Calculated properties

Crystal	Symmetry	System	Method	Result
SO2	#41	at 3 GPa	HSE06+D3	maximum distance from S to its first-shell neighbors 1.423 Å; volumetric change -19.59 %
Ga6IrTeSe	#190	-	r2SCAN	D_calc 7.459 g/cc; mean distance to the closest neighbouring atom 2.642 Å; a 7.012 Å; cell length c 8.544 Å; mean radius of the first coordination shell around the gallium site 3.061 Å